Simulation summary

| Formula | Space group | Case | Method | Remark | Result | experimental value |
|---|---|---|---|---|---|---|
| NbRh2Al3 | P4/mmm | - | MS-PBEl | - | density of electronic states g(E) within roughly 0.2 eV on either side of the Fermi level 0.360 states/eV per atom | - |
| TlF$_3$ | Pnma, no. 62 | - | DFT-PBEsol | - | enthalpy of formation -1.80 eV atom⁻¹ | formation enthalpy -573.2 kJ/mol (298 K) |
| Al$_2$La$_6$NO | Fm$\bar{3}$m, no. 225 | Fe$_{Al}$ defect, 1 in 8 | DFT-r2SCAN | doubtful: the run may have ended in a false, metastable or unconverged electronic or spin state | lattice parameter a 10.13 Å; mean dopant-site bond length (CN = 12) 3.572 Å; ΔV$_{atom}$/V$_{atom}$ -0.072 % | - |
| HgBa$_2$O$_3$ | C2/c, no. 15 | - | vdW-DF2 | doubtful: it includes the strain energy of another functional's geometry | enthalpy of formation -2.04 eV atom⁻¹ | - |
| CuIrLa | C2/m, no. 12 | H$_{i}$[0] defect, 36-atom cell, from the pure elements | DFT-HSE06 | doubtful: it includes the strain energy of another functional's geometry | defect formation energy 0.08 eV | - |
| Cs2ZnSbH | P21/m | - | DFT-r2SCAN | doubtful | orientationally averaged effective hole mass (harmonic average) 0.354 m0 | - |
| CoPt3Ni2Cu2Al8 | I4mm | - | GAM | - | density of electronic states g(E) within roughly 0.4 eV on either side of the Fermi level 0.338 states/eV per atom; spin polarization near the Fermi level -9.42 %; maximum site-projected spin moment 1.059 μB | - |
| ScLa$_5$As$_2$S | Cm, no. 8 | - | SevenNet-l3i5 (machine-learned potential) | doubtful: it relaxed to a cell whose proportions differ from the given one's by over 8% | Hill shear modulus 17.08 GPa; Hill-averaged Young's modulus 45.42 GPa; Γ-point frequency of the computational cell's topmost phonon branch 278.4 1/cm; E$_{mix}$ (ref. Sc$_6$As$_2$S and La$_6$As$_2$S, both C2/m) 28.29 meV per atom; Hill-averaged Poisson ratio 0.330; v$_L$ (polycrystal) 3.404 km/s | - |
| In$_4$Lu$_2$C$_3$At$_6$ | C2/m, no. 12 | - | rev-vdW-DF2 | - | density of electronic states g(E) within roughly 0.4 eV on either side of the Fermi level 0.250 states/eV per atom; E$_{mix}$ (ref. Lu$_2$CAt$_2$ and In$_2$CAt$_2$, both P$\bar{3}$m1) 1.190 meV per atom | - |
| Nb3Se | Pm-3n | - | DFT-PBEsol | - | density of electronic states g(E) within roughly 0.4 eV on either side of the Fermi level 0.543 states/eV per atom; Hill shear modulus 83.39 GPa; Hill-averaged Young's modulus 216.8 GPa; C11 291.4 GPa; C12 125.5 GPa; C44 83.67 GPa | - |
| LiNbO3-type MgTiO3 | R3c | In substituting for Ti, 1 in 8 | PET-OMat-S (machine-learned potential) | - | ΔE$_{sub}$ 6.17 eV | - |
| SnGe$_7$ | R3, no. 146 | v$_{Ge}$[0] defect (site 2 of 3), 32-atom cell, Ge-rich | DFT-PBEsol | - | defect formation energy 0.90 eV | - |
| ZnBeTe$_2$ | P3m1, no. 156 | (11$\bar{2}$0) slab, 4.1 Å film | HSE12s | - | conduction band minimum below the vacuum level 2.69 eV | - |
| Sn$_2$TiZrZn$_2$O$_{10}$ | Cm, no. 8 | - | DFT-PBEsol | - | v$_L$ (polycrystal) 6.449 km/s; isotropic aggregate V$_S$ 3.107 km/s; θ$_D$ from the mean sound velocity 444.2 K | - |
| ZrScP$_2$ | R$\bar{3}$m, no. 166 | (11$\bar{2}$0) slab, 7.4 Å film | r2SCAN+SOC | - | workfunction 3.96 eV | - |
| MoWS$_2$Se$_2$ | Pmn2$_1$, no. 31 | Ga$_{W}$ defect, 1 in 4 | SCAN+rVV10 | doubtful: it includes the strain energy of another functional's geometry | ΔE$_{sub}$ 4.14 eV | - |